Computed values

| formula | space group | theory | result |
|---|---|---|---|
| Ra2CrN3 | P-1, triclinic | r²SCAN | n(Cr 3d) per atom summed over filled states 4.4; occupied Cr 3d band center relative to the valence band maximum -3.52 eV; n(N 2p) per atom summed over filled states 4.3; occupied N 2p band center relative to the valence band maximum -3.04 eV |
| La12Fe6Ge | Im-3, cubic | r²SCAN | n(La 5d) per atom summed over filled states 2.3; EF-referenced center of mass of the occupied La 5d partial DOS -1.46 eV; n(La 4f) per atom summed over filled states 0.1; EF-referenced center of mass of the occupied La 4f partial DOS -1.12 eV; n(Fe 3d) per atom summed over filled states 6.8; EF-referenced center of mass of the occupied Fe 3d partial DOS -2.25 eV |
| CuMn2Te4 | Fd-3m, cubic | r2SCAN+rVV10 | n(Te 5p) per atom summed over filled states 4.6; EF-referenced center of mass of the occupied Te 5p partial DOS -3.07 eV |
| Cu6Au5Ga | Cmmm, orthorhombic | r²SCAN | n(Cu 3d) per atom summed over filled states 9.8; EF-referenced center of mass of the occupied Cu 3d partial DOS -2.73 eV; n(Au 5d) per atom summed over filled states 9.7; EF-referenced center of mass of the occupied Au 5d partial DOS -4.98 eV; n(Ga 4s) per atom summed over filled states 1.4; EF-referenced center of mass of the occupied Ga 4s partial DOS -6.94 eV |
| BaLa5Te8 | I-4, tetragonal | r2SCAN+rVV10 | n(Ba 5p) per atom summed over filled states 6.0; EF-referenced center of mass of the occupied Ba 5p partial DOS -14.64 eV; n(La 5d) per atom summed over filled states 2.0; n(La 4f) per atom summed over filled states 0.2; EF-referenced center of mass of the occupied La 4f partial DOS -2.67 eV; n(Te 5s) per atom summed over filled states 1.7 |
| LiEu2Si3 | C2/m, monoclinic | r²SCAN | n(Eu 5d) per atom summed over filled states 1.8; EF-referenced center of mass of the occupied Eu 5d partial DOS -2.63 eV; n(Eu 4f) per atom summed over filled states 6.8; EF-referenced center of mass of the occupied Eu 4f partial DOS -0.34 eV; n(Si 3p) per atom summed over filled states 3.0; EF-referenced center of mass of the occupied Si 3p partial DOS -2.70 eV |
| α-Ta2C | - | r²SCAN | n(Ta 5d) per atom summed over filled states 3.8; EF-referenced center of mass of the occupied Ta 5d partial DOS -3.15 eV; n(C 2p) per atom summed over filled states 3.3; EF-referenced center of mass of the occupied C 2p partial DOS -4.96 eV |
| Ni2CoSe2 | Ibam, orthorhombic | r²SCAN | n(Ni 3d) per atom summed over filled states 8.9; EF-referenced center of mass of the occupied Ni 3d partial DOS -1.91 eV; n(Co 3d) per atom summed over filled states 7.9; EF-referenced center of mass of the occupied Co 3d partial DOS -2.14 eV; n(Se 4p) per atom summed over filled states 4.5; EF-referenced center of mass of the occupied Se 4p partial DOS -5.51 eV |
| MgCrSi2O6 | C2/c, monoclinic | r2SCAN+U | n(Cr 3d) per atom summed over filled states 4.4; occupied Cr 3d band center relative to the valence band maximum -1.52 eV; n(Si 3p) per atom summed over filled states 0.9; occupied Si 3p band center relative to the valence band maximum -7.07 eV; n(O 2p) per atom summed over filled states 5.2; occupied O 2p band center relative to the valence band maximum -5.29 eV |
| Bi3Ga5O12 | Ia-3d, cubic | r²SCAN | n(Ga 4p) per atom summed over filled states 0.7; occupied Ga 4p band center relative to the valence band maximum -4.09 eV; n(O 2p) per atom summed over filled states 5.0; occupied O 2p band center relative to the valence band maximum -2.88 eV |
| PbPtCl6 | R-3m, rhombohedral | r2SCAN+rVV10 | n(Pb 6s) per atom summed over filled states 2.0; occupied Pb 6s band center relative to the valence band maximum -6.47 eV; n(Pb 6p) per atom summed over filled states 1.1; n(Pt 5d) per atom summed over filled states 8.0; occupied Pt 5d band center relative to the valence band maximum -3.51 eV; n(Cl 3p) per atom summed over filled states 5.3 |
| Zr3Co3Ge3H2 | P-62m | r²SCAN | n(Ge 4p) per atom summed over filled states 3.0; EF-referenced center of mass of the occupied Ge 4p partial DOS -3.62 eV; n(H 1s) per atom summed over filled states 1.1; EF-referenced center of mass of the occupied H 1s partial DOS -7.42 eV |
| Tl2BaCr2O8 | R-3m | r²SCAN | n(Tl 6s) per atom summed over filled states 1.8; occupied Tl 6s band center relative to the valence band maximum -2.28 eV; n(Tl 6p) per atom summed over filled states 0.5; occupied Tl 6p band center relative to the valence band maximum -3.32 eV; n(Ba 5p) per atom summed over filled states 5.9; occupied Ba 5p band center relative to the valence band maximum -10.47 eV |
| Zr3S | I-4, tetragonal | r²SCAN | n(Zr 4d) per atom summed over filled states 3.2; EF-referenced center of mass of the occupied Zr 4d partial DOS -1.76 eV; n(S 3p) per atom summed over filled states 4.4; EF-referenced center of mass of the occupied S 3p partial DOS -5.99 eV |
| Sc5TiIn6 | Immm, orthorhombic | r²SCAN | n(In 5p) per atom summed over filled states 2.5; EF-referenced center of mass of the occupied In 5p partial DOS -2.65 eV |
| NiPt9Zn2 | P4/mmm, tetragonal | r²SCAN | n(Ni 3d) per atom summed over filled states 8.7; EF-referenced center of mass of the occupied Ni 3d partial DOS -1.99 eV; n(Pt 5d) per atom summed over filled states 9.0; EF-referenced center of mass of the occupied Pt 5d partial DOS -3.48 eV; n(Zn 3d) per atom summed over filled states 10; EF-referenced center of mass of the occupied Zn 3d partial DOS -7.23 eV |
| URh2B2C | I4/mmm, tetragonal | r²SCAN | n(B 2p) per atom summed over filled states 2.4; EF-referenced center of mass of the occupied B 2p partial DOS -4.78 eV; n(C 2p) per atom summed over filled states 3.2; EF-referenced center of mass of the occupied C 2p partial DOS -4.65 eV |
| Ba4IrGa | C2/c | r²SCAN | n(Ga 4p) per atom summed over filled states 3.3; EF-referenced center of mass of the occupied Ga 4p partial DOS -0.67 eV |
| Pd9AuSb2 | P4/mmm, tetragonal | r²SCAN | n(Sb 5p) per atom summed over filled states 3.0; EF-referenced center of mass of the occupied Sb 5p partial DOS -4.81 eV |
| ScHf2Ir9 | P4/mmm | r²SCAN | n(Sc 3d) per atom summed over filled states 2.0; EF-referenced center of mass of the occupied Sc 3d partial DOS -2.63 eV; n(Hf 5d) per atom summed over filled states 3.1; EF-referenced center of mass of the occupied Hf 5d partial DOS -3.34 eV; n(Ir 5d) per atom summed over filled states 7.9; EF-referenced center of mass of the occupied Ir 5d partial DOS -2.99 eV |
| BaDy2PdO5 | P4/mbm, tetragonal | r²SCAN | n(O 2p) per atom summed over filled states 5.0; occupied O 2p band center relative to the valence band maximum -2.58 eV |
| CuZnPtO4 | Imma, orthorhombic | r2SCAN+U | n(O 2p) per atom summed over filled states 5.1; occupied O 2p band center relative to the valence band maximum -4.04 eV |
| K4Mg3MnF12 | Im-3m, cubic | r2SCAN+U | n(K 3p) per atom summed over filled states 6.0; occupied K 3p band center relative to the valence band maximum -12.20 eV; n(Mn 3d) per atom summed over filled states 5.1; occupied Mn 3d band center relative to the valence band maximum -1.61 eV; n(F 2p) per atom summed over filled states 5.8; occupied F 2p band center relative to the valence band maximum -4.03 eV |
| BaLa2FeS5 | I4/mcm | r²SCAN | n(Ba 5p) per atom summed over filled states 6.0; occupied Ba 5p band center relative to the valence band maximum -13.62 eV; n(La 5d) per atom summed over filled states 1.8; n(La 4f) per atom summed over filled states 0.2; occupied La 4f band center relative to the valence band maximum -2.60 eV; n(Fe 3d) per atom summed over filled states 6.3 |
| LaMnN2 | Pmmn, orthorhombic | r²SCAN | n(N 2p) per atom summed over filled states 4.1; occupied N 2p band center relative to the valence band maximum -2.88 eV |
| Sr2PtCmO6 | P21/c | r²SCAN | n(O 2p) per atom summed over filled states 5.0; EF-referenced center of mass of the occupied O 2p partial DOS -2.97 eV |
| KLaI4 | P2/m, monoclinic | r2SCAN+rVV10 | n(K 3p) per atom summed over filled states 6.0; occupied K 3p band center relative to the valence band maximum -12.54 eV; n(La 5d) per atom summed over filled states 1.7; n(La 4f) per atom summed over filled states 0.2; occupied La 4f band center relative to the valence band maximum -0.84 eV; n(I 5p) per atom summed over filled states 5.4 |
| Cs8ZrMo6O24 | C2/m, monoclinic | r²SCAN | n(Cs 5p) per atom summed over filled states 5.9; occupied Cs 5p band center relative to the valence band maximum -5.80 eV; n(Zr 4d) per atom summed over filled states 1.7; occupied Zr 4d band center relative to the valence band maximum -3.04 eV; n(Mo 4d) per atom summed over filled states 3.5; occupied Mo 4d band center relative to the valence band maximum -3.15 eV |
| YMg2In | F-43m | r²SCAN | n(Y 4d) per atom summed over filled states 2.7; EF-referenced center of mass of the occupied Y 4d partial DOS -2.15 eV; n(In 5s) per atom summed over filled states 1.3; EF-referenced center of mass of the occupied In 5s partial DOS -6.38 eV; n(In 5p) per atom summed over filled states 3.1; EF-referenced center of mass of the occupied In 5p partial DOS -2.71 eV |
| Mg6PdCd2 | P-62m | r²SCAN | n(Pd 4d) per atom summed over filled states 9.7; EF-referenced center of mass of the occupied Pd 4d partial DOS -3.24 eV; n(Cd 4d) per atom summed over filled states 10; EF-referenced center of mass of the occupied Cd 4d partial DOS -9.27 eV |
| PbGaIBr4 | C2/m | r2SCAN+rVV10 | n(I 5p) per atom summed over filled states 5.2; occupied I 5p band center relative to the valence band maximum -0.74 eV; n(Br 4p) per atom summed over filled states 5.3; occupied Br 4p band center relative to the valence band maximum -1.61 eV |
| La2NbPt3Ge4 | P-4m2, tetragonal | r²SCAN | n(La 5d) per atom summed over filled states 2.1; EF-referenced center of mass of the occupied La 5d partial DOS -2.86 eV; n(La 4f) per atom summed over filled states 0.2; EF-referenced center of mass of the occupied La 4f partial DOS -1.97 eV; n(Nb 4d) per atom summed over filled states 4.3; EF-referenced center of mass of the occupied Nb 4d partial DOS -2.16 eV |